{"compound": "second transition state in the aqueous cleavage of the Si-O bond of Si(CH=CH2)(CH3)2-OSiH3 (a cluster model of a silylated oxide or low-k film) by HF", "system": "3 further explicit waters, etchant at 1 mol/L, associative path; at this point: Si-O breaks and 2 H transfers", "method": "ωB97M-V/SMD//B3LYP-D4", "Si-O WBO (bond to leaving group)": 0.44, "net atomic charge of the silicon centre from intrinsic atomic orbitals [e]": 1.51, "leaving O atom charge (IAO) [e]": -1.00}
{"compound": "zincblende boron nitride", "system": "Fe_B defect, charge 0, spin 5/2, about Td symmetry, nucleus: B with 4 N at 1.55 to 1.57 Å, 4.44 Å from the atom with the most spin, mean of 12 alike", "method": "r2SCAN on HSE06 geometries", "remark": "in a test radical the isotropic part was over 25% off the all-electron value", "isotropic component of the boron-11 hyperfine interaction [MHz]": -0.10, "A_dip(¹¹B) (A∥ = A_iso + 2A_dip) [MHz]": 0.29}
{"compound": "ZrCl4 adsorbed on α-cristobalite SiO2(101) with 4.9 OCH3 per nm²", "system": "coverage 0.61 per nm², intact", "method": "ωB97M-V//r2SCAN+rVV10", "remark": "not checked against measurements; distant slab atoms move, so it may depend on the cell's size", "E_slab+ads − E_slab − E_ads,free [eV]": -1.21}
{"compound": "sphalerite-structure Al₀.₆₇Sc₀.₃₃N:(Ca,Si) with 2.08 at.% Ca and 2.08 at.% Si relative to all cations", "system": "zero external stress, random alloy modelled by one Al₃₀Sc₁₆SiCaN₄₈ SQS", "method": "r2SCAN+rVV10", "crystal volume per cation-sublattice site [Å³]": 23.45}
{"compound": "(0001)-oriented wurtzite Al₀.₈₆Sc₀.₁₄N between shorted (111)-oriented nickel electrodes", "system": "t_FE = 8 cation layers, ordered alloy (minority-cation zigzag chains), Ni (fcc) strained to the FE, abrupt interfaces, single domain", "method": "r2SCAN+rVV10", "remark": "this method missed its lab check; includes any change in the interface's bonding", "Δφ_Bn on switching P from pointing toward the electrode to pointing away from it [eV]": -0.25, "effective screening length λ [Å]": -0.009}
{"compound": "V_As near the Al₂O₃/As-terminated In₀.₅Ga₀.₅As(001) interface", "system": "d = 3.8 Å from interface 1 on the In₀.₅Ga₀.₅As side, upper In₀.₅Ga₀.₅As (001) face with As termination contacting Al₂O₃, 2×Ga + 2×In coordination", "method": "r²SCAN", "remark": "one site in one model; includes a wider rearrangement of the stack; not converged with the cell's size; the same calculation in HSE06 missed its lab check", "Hubbard U of the defect level, U_eff, with q = 0 as the middle charge state [eV]": -0.16, "Hubbard U of the defect level, U_eff, with q = -1 as the middle charge state [eV]": 0.36}
{"compound": "monoclinic (P21/c) ZrO2 with Ga on 6.25% of the cation sites and compensating vacancies on 1.56% of the O sites", "system": "clamped to the polar phase's (001) plane at -2% biaxial strain, in its own lowest orientation, one quasi-random Zr30Ga2O63 cell", "method": "HSE06 on r2SCAN+rVV10 geometries", "remark": "not checked against measurements", "highest occupied level relative to that of the polar Pca2_1 film, aligned at the anions [eV]": -0.10, "conduction band minimum relative to that of the polar Pca21 film (aligned at the anions) [eV]": -0.15}
{"compound": "Al(CH3)3 adsorbed on Al/Rh-terminated RhAl(110) precovered with 11.9 F per nm²", "system": "1.01 nm² cell", "method": "rev-vdW-DF2", "remark": "the surface itself rearranges; the layer rearranges into a lower form than its reference; an adsorbed state may be short-lived; it may split as it lands; the layer has a lower arrangement that the search missed; may include a further rebuilding of the surface", "Bader charge on the adsorbate (net) [e]": 1.06, "highest unscaled harmonic adsorbate frequency ω_max [cm⁻¹]": 3021}
{"compound": "gas-phase formation of Sc(PH₂)Br₂ and HBr from ScBr₃ and PH₃ by protonolysis", "method": "PW6B95-D3(BJ)//ωB97X-D3(BJ)", "remark": "the same calculation in ωB97M-V missed its lab check on transition metals' reaction enthalpies", "H(products) − H(reactants) at 298 K [kJ/mol]": 156.7}
{"compound": "diamond cubic Si", "space_group": "Fd-3m", "system": "Au on Si's site next to interstitial vanadium (V, which isn't a vacancy), charge 0, spin 1, about C3v symmetry, nucleus: V with 9 Si at 2.46 to 2.75 Å and 1 Au at 2.58 Å, part of the defect and with the most spin", "method": "DD-PBE0 on HSE06 geometries", "Voronoi spin population of the atom [electrons]": 1.925}
{"compound": "the reaction CHC(O)CCHCO* → CHCC(CH)O* + CO* on Ir(100)", "method": "rev-vdW-DF2", "remark": "this method missed its lab check", "transition-state energy relative to the adsorbed reactant [eV]": 0.24}
{"compound": "reaction Rh(C2H4)2(acac)* → Rh(CH3C(O)CHC(CH2)O)(C2H4)2* + H* on Rh(111) precovered with 15.9 Si per nm²", "system": "1.57 nm² cell, acac: acetylacetonate", "method": "RPBE//rev-vdW-DF2", "remark": "it binds differently on the clean surface; the clean surface's cell may differ in width", "transition-state destabilisation relative to the clean surface, both energies referenced to the gas (positive = less stable) [eV]": 1.52}
{"compound": "product complex of the gas-phase ligand exchange Sb(N(CH3)2)3 + BH3 → SbH(N(CH3)2)2 + BH2N(CH3)2", "system": "spin multiplicity 1", "method": "ωB97X-D3(BJ)", "molar entropy at 298 K and 1 bar referenced to the isolated reactants [J/(mol K)]": -178.9, "N–B bond length (additional bond between the reactants) [Å]": 1.62, "Mayer bond order (MBO) of the additional N–B bond linking the reactants": 0.71, "total Hirshfeld charge of the reactant 1 fragment [e]": 0.25}
{"compound": "a-InGaZnO (In:Ga:Zn = 3:2:1)", "system": "In atom (bonded to 6 O at 2.07 to 2.32 Å), pristine structure from quench run 6", "method": "r2SCAN with semicore states", "remark": "such values missed their lab check, which had only other elements; a learned potential made the glass", "indium-115 quadrupolar coupling C_Q [MHz]": -267}
{"compound": "a-In-Ga-O (cation ratio In:Ga = 2:1)", "system": "O atom (neighbours In at 2.05 Å (which has 6 O), In at 2.12 Å (6 O), In at 2.17 Å (6 O), In at 2.65 Å (5 O); 2.75 Å from the defect) at an O vacancy (charge 0; the missing O was bonded to 2 In and 1 Ga; nearest metals In at 1.6 Å, Ga at 1.7 Å, In at 2.6 Å, In at 3.3 Å and In at 3.6 Å), 1 eV smearing, energy calibration from the experimental ZnO peak position", "method": "r2SCAN with half a core hole", "remark": "not checked against measurements; a learned potential made the glass", "O K-edge absorption cross section at the 1st of 3 peaks [Mb]": 1.12, "peak absorption cross section at the oxygen K edge (2nd peak out of 3) [Mb]": 0.71, "σ_abs at the 3rd of 3 O K-edge peaks [Mb]": 0.87}
{"compound": "cubic copper", "space_group": "Fm3̄m", "system": "substitutional Zr-Cl pair (both on Cu sites), separated by 4.59 Å, their lattice sites by 4.37 Å, 2 host atoms adjacent to both, 108-site supercell", "method": "r²SCAN", "remark": "this method missed its lab check on indium's pairs in Cu and Ag", "E_b (positive if bound) [eV]": 0.064}